Calculated properties

At the LDA on PBEsol geometries level, F randomly substituted for Si in NiSi₂ in Fm3̄m (12.1 per 100 lattice sites, or 18% of the Si sites) (remark: the lattice partly rebuilt itself on relaxing; not fully relaxed) shows a density of states at the Fermi level of 0.27 states/(eV atom). At the r²SCAN+rVV10 level, the reaction Mg* + 2 F* + Hacnac(g) → Mg vacancy + MgF(acnac)(g) + HF(g) (acnac = 4-iminopent-2-en-2-olate) at a top Mg atom (originally bonded to 5 F) on MgF2(110) (1.58 nm² cell) (remark: this method missed its lab check on which materials etch) shows an overall reaction energy per atom removed of 5.57 eV. According to r2SCAN, one additional N atom incorporated in an amorphous W₆₄B₂₀N₁₆ matrix (in one cell, at the highest saddle of the easiest endless path, with nearby atoms B 1.41, W 2.02, W 2.06 Å away, without zero-point energy) (remark: not checked against measurements; exchange with the host's own atoms wasn't searched, and may be easier; for H in metallic glasses such barriers are mostly above the measured ones; a learned potential made the glass) has an activation energy of permeation (per atom, from N2 gas) of 1.24 eV. At the r2SCAN level, tetragonal SnO₂ (P42/mnm) doped with 5.7×10²⁰ cm⁻³ P (2.08% of the Sn sites) (periodic array of neutral dopants, at the undoped r2SCAN lattice, no spin-orbit coupling) (remark: not checked against measurements) shows a Fermi level above the conduction band edge (undoped host with as many electrons in jellium) of 0.900 eV. According to r2SCAN, an In atom (bonded to 5 O; to 6 O without the defect; 3.47 Å from the defect) at an O vacancy (charge +2; the missing O was bonded to 4 In; nearest metals In at 2.3 Å, In at 2.7 Å, In at 2.7 Å, In at 2.9 Å and In at 3.5 Å) in a-In-Zn-O (cation ratio In:Zn = 5:1) (remark: not checked against measurements; a learned potential made the glass; includes a lasting rearrangement of the glass; without the cell's charged background, about 0.2 eV higher per unit of positive charge; with the core hole its sign may differ) has an initial-state In 1s binding-energy shift (relative to its element's mean in the defect-free film) of 0.11 eV and an initial-state In 1s binding-energy shift (relative to the same atom without the defect) of -0.05 eV. At the r²SCAN with half a core hole level, an O atom (neighbours Ga at 1.83 Å (which has 4 O), Zn at 1.94 Å (4 O), Zn at 2.01 Å (4 O)) in a-Ga-Zn-O (cation ratio Ga:Zn = 1:2) (defect-free, quenched sample 6, 1 eV broadening, energy scale calibrated to ZnO's measured peak) (remark: not checked against measurements; a learned potential made the glass) shows a peak cross-section of the O K-edge absorption (1st of 3 peaks) of 0.97 Mb, a peak cross-section of the O K-edge absorption (2nd of 3 peaks) of 1.05 Mb and a peak cross-section of the O K-edge absorption (3rd of 3 peaks) of 0.64 Mb. At the ωB97M-V//ωB97X-D3(BJ) level, the gas-phase dissociation AsH(OiPr)2⁻ → AsH(OiPr)⁻ + OiPr (remark: not checked against measurements) shows a dissociation energy at 0 K of 2.17 eV. At the binary-encounter-Bethe (BEB) theory on G0W0 levels//ωB97X-D3(BJ) level, gaseous CuCp (name: (cyclopentadienyl)copper) (remark: not checked against measurements) shows a total electron-impact ionization cross section at 50 eV of 14.7 Å², a total electron-impact ionization cross section at 70 eV of 15.8 Å², a total electron-impact ionization cross section at 100 eV of 15.8 Å², a total electron-impact ionization cross section at 200 eV of 13.4 Å², a total electron-impact ionization cross section at 500 eV of 8.52 Å² and a total electron-impact ionization cross section at 1000 eV of 5.39 Å².